Compound  Space group  System  Functional  Remark  Electron work function [eV]
PtCu2Al(110)  F-43m, #216  6.3 Å film  r2SCAN meta-GGA  -  4.9
Tl2RuCl2Br4  C2/m  (001) surface, 5.8 Å film  GGA-PBEsol  -  5.8
LaV6Sn6(10-11)  P6/mmm, #191  8.4 Å film  r2SCAN meta-GGA  -  4.5
Fe4Pt4Ni(100)  I4/mmm, #139  16.1 Å film  DFT-LDA  -  4.9
Pd3Ge(010)  Pnma, #62  11.6 Å film  vdW-DF-cx  -  4.7
ScNi3Ga2(10-10)  P63/mmc, #194  10.5 Å film  r2SCAN meta-GGA  -  4.5
Ti5Sn(100)  Cmmm, #65  4.0 Å film  GGA-PBEsol  -  3.9
AgCu2AuSn2(010)  Cmcm, #63  6.3 Å film  HSE06 hybrid DFT  -  4.1
ZrNi2Si  -  (10-10) film, about 10 Å thick (on the ordered crystal's own axes), with Ru for the outermost Ni  r2SCAN meta-GGA  -  3.9
BaRh2In(10-10)  P63/mmc, #194  4.0 Å film  HSE06 hybrid DFT  -  2.6
Y5Sc4In4(101)  I4/m, #87  8.8 Å film  r2SCAN+D3(BJ)  -  3.2
Sc2In3(100)  P4/m, #83  10.6 Å film  HSE06 hybrid DFT  -  3.8
ordered Zr0.4Ti0.6N(010)  Immm, #71  6.6 Å film  HSE06 hybrid DFT  -  2.4
Ba2AgSi(11-20)  R3m, #160  9.1 Å film  r2SCAN+SOC  -  2.4
BaPbI  -  2D sheet  r2SCAN meta-GGA  doubtful  4.6
BaRh2Ge2(101)  I4/mmm, #139  7.9 Å film  DFT-LDA  -  4.2